DFT results

We ran CCSD(T)//ωB97X-D3(BJ) on the formation of the GaH(NH2)⁺/H⁻ ion pair in electron collisions with free GaH2(NH2) molecules (remark: not checked against measurements) and found that its thermochemical threshold at 0 K is 9.60 eV.

We ran DD-PBE0 on an interstitial O2 molecule in amorphous InGaZnO4 of low density (5.53 g/cm³) (at a site beside a void where it rests at charge 0 as a triplet O2 molecule, with O bonded to no metal, and O bonded to no metal) (remark: a learned potential made the glass; not checked against measurements, and a related check on crystals missed; one site in one model; includes a lasting rearrangement of the glass) and found that its effective electron–electron correlation energy U is -0.14 eV.

When the reaction [C5H7O2]* + Ru(C6H6)(chd) → [C5H7O2]Ru(C6H6)* + chd (Ru(C6H6)(chd) = (benzene)(1,3-cyclohexadiene)ruthenium) at a full inhibitor layer of acetylacetone (enol) (bound by Hacac + NH2* → C5H7O2* + NH3; 3.4 per nm²), less one molecule per cell, on a-Si3N4 surface bearing 4.3 NH2 groups and 4.3 NH groups per nm² (1.16 nm² slab cell, gas phase at 10 Pa) is calculated with transition-state theory on r2SCAN+rVV10 (remark: not checked against measurements; from a constrained structure, not a true saddle; its edge-sharing tetrahedra may be unusually reactive; one patch of a glass that a learned potential made; the slab has a lower form; the true top may be higher; with estimated vibrations), the Arrhenius parameter Ea for the rate constant from the adsorbed state at 250 °C is 2.66 eV, the log10 of the first-order pre-exponential factor for reaction of the adsorbed species in s⁻¹ at 250 °C is 13.3, the lg(k/s⁻¹) for the reaction starting from the adsorbed state, 250 °C is -12.4 and the log10 of the reaction probability at 250 °C is -24.7.

We ran HSE06-D3//r2SCAN+rVV10 on HBr adsorbed on F-terminated Si(100)-(2×1) with one F per dimer atom (not dissociated, surface concentration 0.85E14 cm-2) (remark: not checked against measurements) and found that its binding energy to the surface (negative if bound) is -0.21 eV.

We ran LAK on r2SCAN geometries on a Zn atom (bonded to 4 O; 3.92 Å from the defect) at an O vacancy (charge 0; the missing O was bonded to 4 Zn; nearest metals Zn at 1.4 Å, Zn at 1.7 Å, Zn at 2.1 Å, Zn at 2.5 Å and Zn at 3.6 Å) in amorphous ternary oxide containing indium and zinc in a mole ratio of 1 to 5 (remark: such values missed their lab check; a learned potential made the glass) and found that its C_Q(⁶⁷Zn) is -23.7 MHz.

We ran optB86b-vdW on r2SCAN geometries on lanthanum diffusing by the vacancy mechanism in titanium trialuminide (#139) (Al-site substitutional–vacancy pair, vacancy also on the Al site) (remark: the same calculation in r2SCAN missed its lab check) and found that its diffusion activation energy at constant vacancy concentration is 0.66 eV.

When the Mo(110)/P21/c-HfO2(001)/Mo(110) heterostructure in short circuit (8 cation planes thick, clamped to the polar phase's lattice, twofold axis a along the polar phase's long axis, bcc Mo strained to fit the film, abrupt single-domain model) is calculated with RPBE on r2SCAN+rVV10 geometries (remark: the same calculation in HSE06 missed its lab check), the ΦBn averaged over both interfaces is 1.20 eV and the mean Schottky barrier for holes at the two interfaces is 3.01 eV.

When SnCl4 → SnCl3 + Cl (gas phase) is calculated with ωB97M-V//ωB97X-D3(BJ) (remark: not checked against measurements), the energy required to break the bond at T = 0 K is 3.56 eV.

We ran one-shot HSE06 on r2SCAN+rVV10 orbitals and geometries on a β-Ga2O3 film (C2/m phase, (100) orientation, free-standing, 6 cation layers) (planes indexed in a 12.2 × 3.0 × 5.8 Å lattice, (2×1) surface mesh, loading of 2 NH3/35 Å² on each face) (remark: not checked against measurements) and found that its surface energy (mean of both faces, relative to the crystal and free NH3 at 0 K) is 0.11 J/m2, its energy relative to the bulk β (C2/m) phase and free NH3 at 0 K is 19.9 meV per cation and its ΔE per adsorbed NH3 with respect to the clean film (negative when adsorption is favored) is -0.474 eV.

When In-substituted wurtzite AlN (50% cation-site substitution) (σ = 0, Al24In24N48 SQS (one configuration), lowest path found for P reversal of 48 f.u., no constraint on the path) is calculated with HSE06 on r2SCAN+rVV10 geometries (remark: not checked against measurements), the polarisation switching barrier is 89.0 meV per formula unit.

We ran scalar-relativistic r2SCAN on an isolated pair of neutral Ca and Os atoms (lowest electronic state found, spin-unrestricted) and found that its Nα − Nβ at R = 2.2 Å is 2.

We ran DFT-HSE06 on oxygen vacancy in amorphous In–Ga–O (In:Ga = 1:1) (realization no. 2 of the 180-atom cell) (remark: a learned potential made the glass; not checked against measurements; the RPA puts such levels lower in energy; corrected for the glass's own relaxation) and found that its thermodynamic (+2/0) level measured downwards from the conduction band minimum, with the site optimized separately for each charge state is -0.19 eV.

When CO2 adsorbed on Si-terminated ZrSi2(021) (axes c < a < b) is calculated with rev-vdW-DF2 (remark: this method missed its lab check on binding energies), the free energy of adsorption with harmonic vibrational contributions at 200 °C and 10 Pa is 0.41 eV, the free energy of adsorption with harmonic vibrational contributions at 300 °C and 10 Pa is 0.66 eV and the free energy of adsorption with harmonic vibrational contributions at 400 °C and 10 Pa is 0.91 eV.

When lanthanum substituting for boron (La(B)) in h-boron nitride is calculated with DFT-HSE06 (remark: this charge state isn't settled), the La–N nearest-neighbour bond length for charge +1 is 2.22 angstrom, the La displacement from the ideal lattice site, charge state +1 is 1.24 angstrom, the La–N nearest-neighbour bond length for charge 0 is 2.21 angstrom, the La displacement from the ideal lattice site, charge state 0 is 1.09 angstrom, the La–N nearest-neighbour bond length for charge -1 is 2.25 angstrom and the La displacement from the ideal lattice site, charge state -1 is 1.16 angstrom.

We ran HSE06 ΔSCF on r2SCAN geometries on a gallium vacancy (V(Ga)) in zinc-blende gallium(III) phosphide (charge -3, atom: P with 3 Ga at 2.31 to 2.32 Å, 2.1 Å from the defect) (remark: such values missed their lab check, which had only other elements) and found that its change in phosphorus 2p binding energy from its perfect-crystal value is -1.67 eV.

We ran r2SCAN on r2SCAN+rVV10 geometries on a surface Ti atom (bonded to 7 Si, and to O of the adsorbate; level with the adsorbate-free surface's top heavy atom) beside intact adsorbed acetone on bare (001) surface of C54-TiSi2 (adsorption density 0.64 nm⁻²) (remark: the thin slab distorts; the surface is metastable, as it has a lower form) and found that its Bader charge on Ti in the ground state is 1.30 e and its QTAIM charge of Ti in the presence of the core hole, including the hole's charge is 0.90 e.

When an N atom (in C4H12N2Sn, which has no bond to the surface; bonded to 2 C and Sn; one of 2 alike) of reacted Sn(NMe2)4 (split into C7H21N3Sn (with CH3 from the slab, with no bond to the surface) and C2H6N (on Si)) on α-cristobalite SiO2(101) with 4.9 Si-CH3 per nm² (coverage 0.61 per nm²) is calculated with HSE06 ΔSCF on r2SCAN+rVV10 geometries (remark: not checked against measurements; other products may be lower), the N 1s BE shift vs. N bonded to 2 C and Sn in Sn(NMe2)4(g) is -1.42 eV.

When the decomposition of Mo(PF3)6* to Mo(PF3)5* + PF3* on the Si-terminated (10-11) facet of hexagonal-phase MoSi2 is calculated with harmonic transition-state theory on RPBE//rev-vdW-DF2, the base-10 logarithm of the per-site reverse rate constant in s⁻¹ at 300 °C and unit coverages is 6.3 and the log10 of the fraction of gas-phase collisions with the surface that lead to reaction at 300 °C is -21.1.

We ran LAK with a full core hole on r2SCAN geometries on an O atom (neighbours Zn at 1.94 Å (which has 4 O), In at 2.14 Å (6 O), In at 2.22 Å (5 O), Ga at 2.24 Å (5 O)) in a-In–Ga–Zn–O with cation ratio In:Ga:Zn = 2:2:1 (pristine, quenched model 1, 1 eV broadening, energies calibrated against the measured ZnO peak) (remark: not checked against measurements; a learned potential made the glass) and found that its O K-edge XAS peak cross-section (1st of 4 peaks) is 0.92 Mb, its O K-edge XAS intensity at the top of peak 2 of 4 (as a cross section) is 0.82 Mb, its photoabsorption cross-section σ at the 3rd of 4 O K-edge peaks is 0.75 Mb and its O K-edge absorption cross section at the 4th of 4 peaks is 0.34 Mb.

When the scandium–palladium neutral-atom pair in isolation (lowest electronic state identified) is calculated with scalar-relativistic r2SCAN, the HOMO energy at 2 Å is -3.54 eV.

When the gas-phase ion-pair formation e⁻ + GeH3Et → GeH3⁻ + C2H5⁺ + e⁻ is calculated with ωB97M-V//ωB97X-D3(BJ) (remark: not checked against measurements), the thermochemical threshold at 0 K is 9.50 eV.

When the gas-phase dissociative electron attachment e⁻ + ZnMe(NHtBu) → Zn(NHtBu)⁻ + CH3 is calculated with B2GP-PLYP-D3(BJ)//ωB97X-D3(BJ) (remark: not checked against measurements), the thermochemical threshold at 0 K is 1.94 eV.

When antimony replacing arsenic at the intrinsic stacking fault on the (111) plane in gallium(III) arsenide (#216) (charge q = 0, vs. the same site in the bulk crystal) is calculated with PBEsol on rescaled r2SCAN geometries (VASP) (remark: not checked against measurements), the site energy E_site in hexagonal (ABA) stacking at a distance of 0.4 Å from the central plane of the fault in the anion-face direction is -0.025 eV and the site energy at 2.9 Å from the fault center toward the cation face (hexagonal stacking) is -0.016 eV.

We ran DFT-HSE06 on boron substituting for carbon neighboring boron substituting for silicon (B(C)–B(Si)) in 4H-carborundum (ground-state configuration in each charge state) (remark: not checked against measurements) and found that its lowest eigenvalue of the elastic dipole tensor in charge state -1, with the Fermi level at the VBM (positive for lattice expansion) is -4.9 eV, its intermediate principal value of the elastic dipole tensor (positive = expansive) for charge state -1, Fermi level at the VBM is -2.4 eV and its highest elastic dipole principal value for the defect with charge -1, Fermi level at the top of the valence band (expansion positive) is 2.0 eV.